DFT results

BaV3O8 (P21/m), (001) surface, ending in O over O and V, from the bulk band edges by r2SCAN+U → electron affinity χ 6.1 eV
rhombohedral BS, phosphorus-for-sulfur substitution, growth conditions giving the lowest defect formation energy by r2SCAN+rVV10 with HSE06 band edges → midgap formation energy 0.82 eV
ordered In₀.₅Al₀.₅N (I4̄2d), magnesium-for-aluminum substitution by HSE06 → charge-state transition level (0/-) referenced to the VBM 0.54 eV, charge-state transition level (0/-) under the CBM 2.00 eV
C₅H₉CdClN₂S₃(0 0 1) surface (P1̄), top layer H (out of CH₂), then H (out of CH), C (out of CH), CH (out of CH₂) and 2 H, from the bulk band edges by HSE06 → VBM depth below vacuum 5.5 eV
CuAsO₃(0001) surface (R3̄), top layer half a plane of As, then 3 O by r2SCAN → outward displacement of the outermost As atoms relative to the slab centre -0.55 angstrom
LaₓBi₁₋ₓVO₄ (x = 0.375) (I4₁/amd), randomly mixed alloy by HSE06 → bandgap calculated with spin–orbit coupling (SOC) 4.05 eV, calculated bowing constant of the band gap 0.76 eV, bowing parameter with spin-orbit coupling 1.09 eV
V₃Si₀.₇₅Ir₀.₂₅ (Pm3̄n), randomly mixed alloy by r2SCAN → atomic volume 13 Å^3/atom
chalcopyrite CaGeN₂(1 0 1) surface, top layer half a plane of N, then Ca, from the bulk band edges by HSE06 → VBM depth below vacuum 4.0 eV
melilite-type Ba₂CuGe₂O₇(2 0 1) surface, top layer O, then O, O, O, Ge, Ge and Ba₂O, from the bulk band edges by HSE06 → electron affinity χ 3.6 eV
alpha-quartz SiO₂ (P3₂21), complex formed by an aluminum-for-silicon substitution and a magnesium-for-silicon substitution by PBE0 → binding energy for Al_Si⁻ + Mg_Si⁻ -> (Al_Si–Mg_Si)²⁻ (isolated defects minus complex) -0.28 eV
Cu₂ScInO₄ (P3̄m1), antisite scandium on the copper sublattice, growth conditions giving the lowest defect formation energy by r2SCAN with HSE06 band edges (remark: further charges may be stable) → E_form at the VBM (q = +2) 1.68 eV
rutile (TiO₂), fluorine interstitial by DD-RSH-CAM → charge-state transition level (+/-) referenced to the VBM 2.42 eV, charge-state transition level (+/-) under the CBM 1.66 eV